hydroxylated α-Al2O3(0001), with 15.3 bridging OH per nm², Si atom (in Cl2HSi; bonded to H and 2 Cl, and to O of the surface) of the adsorbed product of the step O-H* + SiHCl3 → O-SiHCl2* + HCl, coverage 0.73 per nm²; HSE06 ΔSCF on r2SCAN+rVV10 geometries (remark: not checked against measurements; the product may have lower forms); core-level Si 2p3/2 binding-energy shift (relative to Si bonded to H and 3 Cl in gaseous SiHCl3): -2.78 eV
OH-terminated amorphous TiO2 (4.1 OH nm⁻²), reaction O-H* + HfCp2Me2 → O-Hf(C5H5)2Me* + CH4 (HfCp2Me2 = bis(cyclopentadienyl)dimethylhafnium), surface cell area 1.46 nm²; r2SCAN+rVV10 (remark: one patch of a glass that a learned potential made); H-C distance at the transition state (a bond that the reaction forms): 1.35 Å; Hf-O distance at the transition state (a bond that the reaction forms): 3.20 Å; O-H distance at the transition state (a bond that the reaction breaks): 1.26 Å; Hf-C distance at the transition state (a bond that the reaction breaks): 2.38 Å; lower bound on the transition state's imaginary frequency: 1016 cm-1; zero-point correction to the transition-state energy (relative to the separated reactants): -0.01 eV
a single Cu adatom on Co(0001) with Cr in a quarter of its top layer; r2SCAN+rVV10 (remark: not checked against measurements; the added element's arrangement is assumed); hopping diffusion barrier in the easiest direction: 0.482 eV
amorphous 1:1:4 indium-gallium-zinc oxide, O atom (neighbours Zn at 1.89 Å (which has 3 O), Zn at 1.99 Å (4 O), In at 2.22 Å (4 O), In at 2.35 Å (6 O); 2.11 Å from the defect) at an O vacancy holding one H (charge 0; as H on metal; the missing O was bonded to 2 In and 2 Zn; nearest metals In at 1.9 Å, In at 2.2 Å, Zn at 2.3 Å, Zn at 2.5 Å and In at 3.5 Å); HSE06 on r2SCAN geometries (remark: not checked against measurements; a learned potential made the glass; it may ionize in a larger cell; this form is never the stable one in HSE06); isotropic ¹⁷O hyperfine coupling: -42.5 MHz; principal ¹⁷O hyperfine value (smallest in size): -30.3 MHz; principal ¹⁷O hyperfine value (middle in size): -30.6 MHz; principal ¹⁷O hyperfine value (largest in size): -66.6 MHz
pair of neutral Ne and Mg atoms in vacuum, lowest potential curve found, separated-atom asymptote set to zero; scalar-relativistic r2SCAN (remark: not checked against measurements); interaction energy (1.4 Å apart): 4.919 eV; interaction energy (1.5 Å apart): 3.272 eV; interaction energy (1.6 Å apart): 2.261 eV; interaction energy (1.8 Å apart): 1.216 eV; interaction energy (2 Å apart): 0.742 eV; interaction energy (2.2 Å apart): 0.483 eV
Mo native oxide, modeled as a-MoO3 with 4.1 OH/nm², MoO2Cl2 adsorbed on a full inhibitor layer of butanethiol (bound by BuSH + OH* → C4H9S* + H2O; 4.1 per nm²), surface cell area 1.46 nm², p = 10 Pa; transition-state theory on optB88-vdW//r2SCAN+rVV10 (remark: not checked against measurements; one patch of a glass that a learned potential made; with estimated vibrations); log10 of the equilibrium fractional coverage by the intact molecule, ignoring reactions (400 °C): -7.6
Al3Ti [I4/mmm], F dopant on an Al site, Wyckoff position 2b (Al), D0_22 phase; DFT (PBEsol) (remark: not checked against measurements); formation energy relative to that of F's most stable site (extreme Al-rich limit, where a native defect costs no energy): 1.97 eV; formation energy relative to that of F's most stable site (extreme Ti-rich limit, where a native defect costs no energy): 0.27 eV; formation energy relative to that of F's most stable site (chemical potentials midway between their two extremes): 0.73 eV
wurtzite Al0.67Sc0.33N with Ti on 6.25% of the cation sites and compensating vacancies on 2.08% of the cation sites, stress-free, one quasi-random Al28Sc16Ti3N48 cell, uniform polarization reversal through the layered hexagonal structure; r2SCAN meta-GGA (remark: not checked against measurements); switching barrier: 50.3 meV per formula unit; energy of the reversed state relative to the start, with the dopants left in place: 9.0 meV per formula unit; spontaneous polarization (half the charge switched along c): 92.6 μC/cm²
second saddle point along the reaction coordinate for Si–N cleavage by HF2⁻ in water (SiCN modeled as a Si(CH3)3-NHSiH3 cluster), 3 further explicit waters, etchant at 1 mol/L, associative path; at this point: Si-N breaks; ωB97M-V/SMD//B3LYP-D4; Si-N Wiberg bond order (bond to the leaving group): 0.20; intrinsic atomic orbital charge on the central Si: 1.54 e; intrinsic atomic orbital charge on the leaving N: -1.00 e
layer-doped Pca21 ZrO2 (Y cation fraction 12.5%, adjacent cation planes parallel to the ab plane filled in succession, charge compensated by vacancies on 3.12% of the O sublattice), cell and ions relaxed to zero stress, Zr28Y4O62 cell, single-domain state, 1 along the long axis, 3 along P measured from the fluorite phase; DFT (PBEsol) (remark: not checked against measurements; the polar phase is strongly distorted; functionals disagree widely); piezoelectric constant e33: 0.64 C/m²
the gas-phase dissociative ionization e⁻ + Co(EtCp)H → CoH + EtCp⁺ + 2 e⁻; B2GP-PLYP-D3(BJ)//ωB97X-D3(BJ) (remark: not checked against measurements; spin-contaminated; an electronic state is unsure; a ground state's spin is unsure); thermochemical threshold energy at 0 K: 11.49 eV
amorphous 1:2:1 indium-gallium-zinc oxide, O atom (bonded to 2 Ga and 2 Zn; 2.86 Å from the defect) at an O vacancy holding two H (charge +2; as one H on metal and a hydroxyl; the missing O was bonded to 1 In, 2 Ga and 1 Zn; nearest metals Ga at 1.7 Å, Ga at 2.2 Å, In at 2.4 Å, Zn at 2.5 Å and Zn at 3.6 Å); HSE06 on r2SCAN geometries (remark: such values missed their lab check; a learned potential made the glass); quadrupole coupling C_Q of ¹⁷O: 3.55 MHz
gas-phase reaction SiI3N(C(CH3)(NCH3))(CH3) → SiI2N(C(CH3)(NCH3))(CH3) + I; r2SCAN-D4//PBE0-D3(BJ); reaction enthalpy at 298 K: 253.1 kJ/mol
pair of neutral B and Tl atoms in vacuum, energy: CM frame, scattering: classical, potential: repulsive part, state: lowest found; scalar-relativistic r2SCAN (remark: not checked against measurements); momentum-transfer cross section (at 100 eV): 2.81 Å²; momentum-transfer cross section (at 300 eV): 1.63 Å²; momentum-transfer cross section (at 1000 eV): 0.787 Å²; momentum-transfer cross section (at 3000 eV): 0.354 Å²
4H-SiC [P63mc], 4H polytype; r2SCAN + Boltzmann transport (3- and 4-phonon and isotope scattering) (remark: not checked against measurements); lattice thermal conductivity at 300 K (perpendicular to c): 459 W/(m K); lattice thermal conductivity at 300 K (along c): 368 W/(m K); vs expt.: thermal conductivity = 345 W/(m K) (4H, single crystal, along c, 300 K, semi-insulating)
gaseous FeO(OH)⁺, quintet, cation of: hydroxooxoiron; PBE0-D3(BJ)//ωB97X-D3(BJ) (remark: the triplet is spin-contaminated, so the true gap may differ much); electronic energy of the triplet relative to the quintet: 0.45 eV
As substituting for Si at the coincidence interface of tetragonal MoSi2(110) with β-Si3N4(0001), interfacial solute density of one atom per 0.53 nm², 3:1 surface cells in coincidence at 29.9°, Si3N4 side strained by 3.1% and 2.8%; DFT (PBEsol) (remark: the same calculation in r2SCAN missed its lab check; an idealized interface, with no sites tried inside the Si3N4; the fracture surfaces are metastable); Rice-Wang change in the work of separation per solute atom (negative if embrittling) (solute on the MoSi2 fracture surface): 0.12 eV
α-quartz SiO2 [P3221], interstitial B; DD-RSH-CAM (remark: a lower state may be missing; a further charge may be stable; this method missed its lab check); highest stable charge: 3 e; lowest stable charge: -2 e
SiClCH3* → SiCH3* + Cl* on the Si-terminated tetragonal WSi2(112) surface; optB88-vdW//rev-vdW-DF2 (remark: not checked against measurements); reaction energy (each species adsorbed separately): -0.26 eV
gas-phase reaction SiCl3(hfac) → SiCl3 + hfac, hfac: hexafluoroacetylacetonato; a collision-limit estimate on r2SCAN-D4//PBE0-D3(BJ) (remark: not checked against measurements); log10 of an upper bound on the high-pressure rate constant in s⁻¹ (200 °C): -21.3; log10 of an upper bound on the high-pressure rate constant in s⁻¹ (300 °C): -13.9; log10 of an upper bound on the high-pressure rate constant in s⁻¹ (400 °C): -8.7
antipolar orthorhombic (Pbca) Hf0.5Zr0.5O2 with Pb on 3.12% of the cation sites and compensating vacancies on 1.56% of the O sites, stress-free, one quasi-random Zr16Hf15PbO63 cell; DFT (PBEsol) (remark: not checked against measurements); energy relative to the polar Pca21 phase: -10.4 meV per formula unit
wurtzite AlN with 25% Y on the cation sublattice, stress-free, Al36Y12N48 SQS supercell, one configuration, monodomain; DFT-LDA (remark: the same calculation in r2SCAN+rVV10 missed its lab check); piezoelectric constant d33: 14.7 pm/V; piezoelectric constant d31: -6.3 pm/V; piezoelectric constant d15: -5.3 pm/V; piezoelectric constant d33,f of a clamped film (along c): 8.47 pm/V
second transition state in the aqueous cleavage of the Si-O bond of Si(NH2)2(OH)-OSiH3 (a cluster model of silicon oxynitride) by OH⁻, 3 further explicit waters, etchant at 1 mol/L, associative path; at this point: Si-O breaks; ωB97M-V/SMD//B3LYP-D4; Si-O Wiberg bond order (bond to the leaving group): 0.21; intrinsic atomic orbital charge on the central Si: 1.80 e; intrinsic atomic orbital charge on the leaving O: -1.03 e
gaseous SiH(NH2)3, name: triaminosilane; ωB97M-V without VV10//ωB97X-D3(BJ) (remark: not checked against measurements); mean static electronic polarizability: 8.01 Å³
amorphous 2:1:3 indium-gallium-zinc oxide, O atom (neighbours Ga at 1.86 Å (which has 4 O), In at 2.16 Å (5 O), In at 2.23 Å (6 O), In at 2.33 Å (6 O); 2.77 Å from the defect) at an O vacancy (charge +1; the missing O was bonded to 2 In, 1 Ga and 1 Zn; nearest metals Ga at 1.8 Å, In at 2.3 Å, In at 2.4 Å, Zn at 2.5 Å and Ga at 3.2 Å); LAK on r2SCAN geometries (remark: a learned potential made the glass; it may ionize in a larger cell; this form is never the stable one in HSE06); net s spin on the atom (in its PAW sphere): 0.006 electrons; net p spin on the atom (in its PAW sphere): 0.037 electrons
antiparallel bilayer of PtS2 with its upper layer shifted 5/12 of the cell's long diagonal from AbC CbA stacking, under a vertical pressure of 1 GPa, sites lettered from the bottom, anions in capitals, AbC AcB is at 1/3; r2SCAN+rVV10 (remark: not checked against measurements); energy (enthalpy) relative to AbC AcB stacking: 17.83 meV per unit cell; interlayer spacing between the facing atomic planes: 2.853 Å; electrostatic potential step (vacuum above minus below): 77.9 mV
wurtzite GaN with 8.33% In on the cation sublattice, no applied stress, one SQS realization with cell contents Ga44In4N48; r2SCAN meta-GGA (remark: not checked against measurements); static permittivity perpendicular to c (at fixed strain): 9.89; static permittivity along c (at fixed strain): 10.97
clean Cu(111), C atom (bonded to H and 2 N; C-N 1.33 to 1.35 Å) of intact adsorbed 1,2,4-triazole, surface concentration Γ = 1.14 nm⁻²; r2SCAN+rVV10; bond length C-H: 1.08 Å; height above the adsorbate-free surface's top heavy atom: 3.1 Å
Si2N2O [Cmc21], As interstitial, in the lowest-energy configuration along its migration path; r2SCAN meta-GGA (remark: a rival form or path lies close; not checked against measurements); relaxation volume (charge -1, Fermi level at the valence band top): 13.4 Å³; relaxation volume (charge -1, Fermi level at the conduction band bottom): 2.8 Å³
(0001) surface of β-Si3N4 with NH2 and NH coverages of 6.0 and 6.0 nm⁻², Si atom (bonded to 3 Cl and Si) of intact adsorbed Si2Cl6, surface concentration Γ = 0.67 nm⁻²; HSE06 ΔSCF on r2SCAN+rVV10 geometries (remark: its lab check passed, but had no case like this); core-level Si 2p3/2 binding energy (from the vacuum level of the adsorbate-free surface, calibrated to one measured line): 106.76 eV; core-level Si 2p3/2 binding-energy shift (relative to the substrate's own line): 2.08 eV
In-doped rocksalt Al0.75Sc0.25N with 4.17% of the cation sites substituted, no applied stress, one SQS realization with cell contents Al34Sc12In2N48; DFT (PBEsol) (remark: the same calculation in r2SCAN+rVV10 missed its lab check); energy relative to the wurtzite phase: 119.1 meV per formula unit
an interstitial O2 molecule in amorphous In-Ga oxide (In:Ga = 2:1), at a site beside a void where it rests at charge 0 as a triplet O2 molecule, with O bonded to In at 2.60 Å, and O bonded to In at 2.54 Å; r2SCAN meta-GGA (remark: a learned potential made the glass; not checked against measurements, and a related check on crystals missed; one site in one model; includes a lasting rearrangement of the glass); transition level below conduction band (0/-2): 0.76 eV; transition level below conduction band (0/-1): 0.49 eV; transition level below conduction band (-1/-2): 1.03 eV